Computed values

Crystal, Space group, Functional, Result
Ba2SrPt4Sb3, P-4m2, r2SCAN+rVV10, electronic density of states N(EF) with SO coupling 0.42 per eV per atom
TaVTe3, C2/m, r2SCAN+rVV10, electronic density of states N(EF) with SO coupling 0.16 per eV per atom
Zr10WSb5, I422, r2SCAN, electronic density of states N(EF) with SO coupling 0.78 per eV per atom
LiTh2Si2, P4/mbm, r2SCAN, electronic density of states N(EF) with SO coupling 0.21 per eV per atom
Sr5IrAu, C2/c, r2SCAN, electronic density of states N(EF) with SO coupling 0.54 per eV per atom
BaIrO3 (barium iridate), P63/mmc, r2SCAN, electronic density of states N(EF) with SO coupling 0.46 per eV per atom
BaRh2Bi2, Fddd, r2SCAN+rVV10, electronic density of states N(EF) with SO coupling 0.63 per eV per atom
hexagonal Laves phase TmOs2, -, r2SCAN, electronic density of states N(EF) with SO coupling 0.96 per eV per atom
TbPtAl, Pnma, r2SCAN, electronic density of states N(EF) with SO coupling 0.48 per eV per atom
HfTi8, I4/mmm, r2SCAN, electronic density of states N(EF) with SO coupling 1.53 per eV per atom; atomization energy per atom with SOC 4.70 eV/atom
Pd2Pt6B, Fm-3m, r2SCAN, electronic density of states N(EF) with SO coupling 1.11 per eV per atom
HfNb2As, Cmcm, r2SCAN, electronic density of states N(EF) with SO coupling 0.44 per eV per atom
CaPb3, Pm-3m, r2SCAN, electronic density of states N(EF) with SO coupling 0.28 per eV per atom
Ag4SbTe, P4/mmm, r2SCAN, electronic density of states N(EF) with SO coupling 0.20 per eV per atom
TaNb5C6, C2/m, r2SCAN, electronic density of states N(EF) with SO coupling 0.33 per eV per atom; atomization energy per atom with SOC 7.73 eV/atom
Sc4Pt9Al24, P-1, r2SCAN, electronic density of states N(EF) with SO coupling 0.20 per eV per atom; atomization energy per atom with SOC 4.96 eV/atom
IrInGe, P4/nmm, r2SCAN, electronic density of states N(EF) with SO coupling 0.44 per eV per atom
CuAuTe2, C2/m, r2SCAN+rVV10, electronic density of states N(EF) with SO coupling 0.29 per eV per atom
Ni2Au8Zn, C2/m, r2SCAN, electronic density of states N(EF) with SO coupling 0.45 per eV per atom
TaP, P-6m2, r2SCAN, electronic density of states N(EF) with SO coupling 0.13 per eV per atom; atomization energy per atom with SOC 6.47 eV/atom
TlCe2Se6, Immm, r2SCAN+rVV10, electronic density of states N(EF) with SO coupling 0.57 per eV per atom
CaPtCu, Imma, r2SCAN, electronic density of states N(EF) with SO coupling 0.26 per eV per atom; atomization energy per atom with SOC 4.39 eV/atom
MgHf3Pd4, P4/mmm, r2SCAN, electronic density of states N(EF) with SO coupling 0.72 per eV per atom
Nb2WSe2S4, Cm, r2SCAN+rVV10, electronic density of states N(EF) with SO coupling 0.27 per eV per atom
Y3Rh2AuZn3, P-62m, r2SCAN, electronic density of states N(EF) with SO coupling 0.46 per eV per atom
SrPtGe, I41md, r2SCAN, electronic density of states N(EF) with SO coupling 0.35 per eV per atom
MgHfIn2, P4/mmm, r2SCAN, electronic density of states N(EF) with SO coupling 0.32 per eV per atom
Ba2Pd6SbP, R-3m, r2SCAN, electronic density of states N(EF) with SO coupling 0.51 per eV per atom
Ni12Ga3Sn, P4/mmm, r2SCAN, electronic density of states N(EF) with SO coupling 0.57 per eV per atom
La6NiAu2, P21/c, r2SCAN, electronic density of states N(EF) with SO coupling 1.07 per eV per atom
Fe3RuIr12, P4/mmm, r2SCAN, electronic density of states N(EF) with SO coupling 0.84 per eV per atom; atomization energy per atom with SOC 6.13 eV/atom
HfMoFe, Imma, r2SCAN, electronic density of states N(EF) with SO coupling 0.69 per eV per atom